1. Mo₂WTe₆ in Cm, #8: derived from a calculation of effective masses (r2SCAN on HSE06+D3's structure, without spin-orbit coupling) mean hole mass within the layers in r2SCAN 1.18 mₑ